PBEsol predicts that the band of the symmetric C-H stretch of CH3 bonded to Hf (one mode per cell) at the reacting site after the step O-H* + HfCp2Me2 → O-Hf(C5H5)2Me* + CH4 on α-cristobalite SiO2(101) with a single-silanol density of 4.9 nm⁻² (supercell cross-section 1.6 nm²) (remark: not checked against measurements; the product may have lower forms; rough, from few k-points) has an infrared intensity (per cell, summed over both in-plane directions) of 34 km/mol.